Task: estimate the r²SCAN result for tetragonal TaAgPtZn (I-4m2, #119) (in the TaRhPtZn lattice).
Answer: electronic density of states near the Fermi level (within about 0.2 eV) 0.310 states/eV per atom and mean Fermi speed 3.082 10⁵ m/s

Task: estimate the LDA result for HfSn3Zr4N2 (Fmmm).
Answer: electronic density of states near the Fermi level (within about 0.2 eV) 0.716 states/eV per atom

Q: What does r2SCAN+SOC give for orthorhombic TiGaSi (Cmcm, #63) (-1.2% equibiaxial strain in (001))?
A: The electronic density of states near the Fermi level (within about 0.2 eV) is 0.479 states/eV per atom, the strain-induced change in total energy is 3.153 meV atom⁻¹ and the mean in-plane stress σ∥ (positive = tensile) is -2.944 GPa.

Q: What does r2SCAN+SOC give for orthorhombic Zn4GaSi (Pmmm, #47) (in the Zn4GaAl lattice)?
A: The electronic density of states near the Fermi level (within about 0.2 eV) is 0.291 states/eV per atom.